DFT results

Within r2SCAN, a complex of Sc on the Hf site and Sn on the Hf site in m-HfO₂ (charge -1) (remark: such values missed their lab check, which had only other elements) is found to have an initial-state Hf 4f binding-energy shift from the perfect crystal (one atom 3.0 Å from the defect's centre) of -0.30 eV.